Calculated properties

We ran r2SCAN on r2SCAN+rVV10 geometries on an O atom (in ClMoO2; bonded to Mo, and to Ga of the surface; accepting an H bond from O) of the adsorbed product of the step O-H* + MoO2Cl2 → O-MoO2Cl* + HCl on hydroxyl-terminated beta-Ga₂O₃ (010) surface carrying 5.8 OH/nm² at terminal sites and 5.8 OH/nm² at bridging sites (coverage 0.73 × 10¹⁴ cm⁻²) (remark: the product may have lower forms) and found that its ground-state partial charge on O from Bader analysis is -0.95 e, its q_Bader(O) with the core hole (hole charge included) is -0.63 e and its adsorbate Bader electron gain in the core-hole state (overstates charge transfer) is 0.37.
When a surface O atom (bonded to H and Si, and to La of the adsorbate; 0.1 Å above the adsorbate-free surface's top heavy atom) beside the adsorbed product of the step La-O-H* + HfCl4 → La-O-HfCl3* + HCl (earlier: LaCp3 binds at O-H and loses Cp as CpH, then H2O replaces the grafted group's Cp with OH, releasing CpH (twice)) on α-cristobalite SiO2(101) with 4.9 single silanols per nm² (coverage 0.61 per nm²) is calculated with r2SCAN ΔSCF on r2SCAN+rVV10 geometries (remark: its lab check passed, but had no case like this; the product may have lower forms), the EB(O 1s) (adsorbate-free surface E_vac = 0, calibrated to one experimental line) is 539.13 eV, the O 1s binding energy shift relative to the substrate peak is 1.16 eV, the initial-state part of BE(O 1s) − BE(substrate O 1s) is 0.76 eV and the final-state relaxation term in BE(O 1s) − BE(substrate O 1s) is 0.40 eV.
When the dissociation of adsorbed CH₂ into adsorbed CH and H on I-precovered Ir(111) (5.8 I atoms per nm²) (1.03 nm² of surface per periodic cell) is calculated with rev-vdW-DF2 (remark: this method missed its lab check on clean surfaces' barriers; the saddle is mainly another motion than the bond's breaking; the clean surface's value is doubtful), the transition-state energy relative to that on the clean surface, both referenced to the gas phase is 0.49 eV.
We ran ωB97M-V//r2SCAN+rVV10 on AlMe2Cl adsorbed on bare GaN(10-10) (coverage 1.01 per nm², intact) (remark: not checked against measurements; counts from the monomer, though the vapour can be largely dimers; at best metastable, as a reacted form is lower in r2SCAN+rVV10) and found that its E_ads (negative for stable adsorption) is -3.05 eV.
When gaseous Mo(NtBu)F2 (name: (tert-butylimido)difluoromolybdenum) is calculated with binary-encounter-Bethe (BEB) theory on Hartree-Fock orbitals with an ωB97M-V threshold (remark: not checked against measurements; Hartree-Fock's electronic state may differ from DFT's), the Maxwellian electron-impact ionization rate coefficient at Te = 2 eV is 2.5e-16 m³/s, the Maxwellian electron-impact ionization rate coefficient at Te = 3 eV is 2.2e-15 m³/s, the Maxwellian electron-impact ionization rate coefficient at Te = 5 eV is 1.6e-14 m³/s and the Maxwellian electron-impact ionization rate coefficient at Te = 10 eV is 9.8e-14 m³/s.
When the Fe–F bond in gas-phase FeF is calculated with PBE0-D3(BJ)//ωB97X-D3(BJ) (remark: not checked against measurements; a ground state's spin is unsure), the dissociation energy at 0 K is 4.76 eV.
When CH₃CCC(CH₃)O(ads) on NiAl(110) with Al/Ni termination is calculated with RPBE//rev-vdW-DF2 (remark: the same calculation in rev-vdW-DF2 missed its lab check on binding energies), the harmonic ΔG_ads at 200 °C, 10 Pa is 0.28 eV, the harmonic ΔG_ads at 300 °C, 10 Pa is 0.59 eV and the harmonic ΔG_ads at 400 °C, 10 Pa is 0.91 eV.
When the O-site N dopant in amorphous InGaZnO (In/Ga/Zn = 3/2/1) (in place of an O atom that had two Ga neighbors at 1.86 and 1.95 Å and one In neighbor at 2.15 Å) is calculated with HISS (remark: a learned potential made the glass; not checked against measurements, and a related check on crystals missed; a single hole may be bound too weakly; one site in one model), the (+1/0) CTL below the CBM is 1.26 eV, the (0/−1) CTL below the CBM is 0.79 eV, the (+1/0) CTL above the VBM is 2.19 eV and the (0/−1) CTL above the VBM is 2.66 eV.
We ran transition-state theory on ωB97M(2)//PBE0-D3(BJ) on the gas-phase reaction Cu(Me-amd)2 + H2O → Cu(OH)(Me-amd) + HMe-amd (Me-amd: N,N'-dimethylacetamidinato) (remark: not checked against measurements; the saddle lies below the separated products; the reactants first form a complex; the barrier from the reactants' complex may be much higher) and found that its common logarithm of the pseudo-unimolecular rate constant in s⁻¹ at 200 °C with the co-reactant at 100 Pa is 1.8, its common logarithm of the pseudo-unimolecular rate constant in s⁻¹ at 300 °C with the co-reactant at 100 Pa is 1.9 and its common logarithm of the pseudo-unimolecular rate constant in s⁻¹ at 400 °C with the co-reactant at 100 Pa is 2.0.
We ran RPBE ΔSCF on r2SCAN+rVV10 geometries on a surface Rh atom (bonded to 9 Rh, and to C of the adsorbate; 0.1 Å above the adsorbate-free surface's top heavy atom) beside intact adsorbed Ru(EtCp)2 on clean Rh(111) surface (coverage 1.01 × 10¹⁴ cm⁻²) (remark: its lab check passed, but had no case like this; partly dissociated, with a bond stretched by over 18%) and found that its binding energy Eb of the rhodium 3d5/2 level with respect to the Fermi energy after calibration to one experimental line is 307.03 eV and its Rh 3d5/2 binding energy shift relative to the substrate peak is -0.19 eV.
When the gas-phase dissociative ionization e⁻ + OsMe2 → OsMe + CH3⁺ + 2 e⁻ is calculated with PBE0-D3(BJ)//ωB97X-D3(BJ) (remark: not checked against measurements), the thermochemical reaction threshold ΔE(0 K) is 12.73 eV.
We ran HSE06-D3(BJ)//r2SCAN+rVV10 on the etch step *Hf + *OH + HF(g) + H2O(g) → *Hf-F + H2O(g) + H2O(g) (HF turning OH into H2O, with H2O as the proton's relay) on hydroxylated monoclinic HfO2(-111), with 2.3 terminal OH and 2.3 bridging OH per nm² (1.31 nm² cell) (remark: not checked against measurements; a better way to the gas may need less; no saddle was found; the barrier from the intact adsorbed state is unknown) and found that its overall barrier including desorption (largest rise from any state to a later one) is 2.36 eV.
We ran ωB97M-V/C-PCM//B3LYP-D4 on the aqueous cleavage of the Zn-O bond of Zn(OH)(H2O)2-OSn(OH)3 (a cluster model of an oxide of In, Ga, Zn or Sn, such as IGZO or ITO) by HF with H3O⁺ (reactants plus 3 explicit H2O, preformed etchant complex conc. 1 M, incoming group attaches to the metal first) (remark: this method missed its lab check; no saddle was found, so a constrained structure stands in for it; includes the metal's uptake of water; the metal may hold too few waters; forms with a further bridge, which can be much lower, were left out) and found that its ΔG(TS3, Zn–O cleavage) vs. separated reactants at 25 °C is -127.3 kJ/mol.
When the band of the O-H stretch of hydrogen-bonded OH bonded to In and Zn (one mode per cell) on amorphous InGaZnO₄ with 6.9 OH/nm² (cell covering 1.2 square nanometres) is calculated with rev-vdW-DF2 (remark: not checked against measurements; one small patch, and a learned potential made the glass), the IR intensity per cell from the dynamic dipole normal to the surface is 9.1 km/mol.
We ran ωB97M-V//r2SCAN+rVV10 on the reaction N-[C4H8O]* + HfCp(NMe2)3 → N-Hf(C5H5)(NMe2)2* + [C4H8O]NMe2* (HfCp(NMe2)3 = (cyclopentadienyl)tris(dimethylamido)hafnium) at a full inhibitor layer of butanal (bound by butanal → C4H8O*; 0.9 per nm²) on amorphous Si₃N₄ film surface with NH₂ and NH site densities of 4.3 and 4.3 nm⁻², respectively (cell footprint 1.16 nm²) (remark: not checked against measurements; a structure isn't fully relaxed; from a constrained structure, not a true saddle; its edge-sharing tetrahedra may be unusually reactive; one patch of a glass that a learned potential made; the slab has a lower form) and found that its energy of the transition state with respect to the separated reactants is 4.50 eV and its energy barrier with respect to the adsorbed state is 5.87 eV.
When an O atom (bonded to 1 Hf at 2.08 Å and 3 Mo at 2.11 to 2.34 Å; 1.4 Å outside the electrode's outer plane) in a stack of monoclinic HfO2(010) between Mo(110) electrodes with 5.6 more O per nm² is calculated with r2SCAN ΔSCF (remark: atoms' shifts narrowly missed their lab check; one small model of the interface; the shift's zero is unsure by a few tenths of an eV), the ΔEB(O 1s) relative to the m-HfO₂(010) average taken 3–5.5 Å from the metal electrode is -0.21 eV.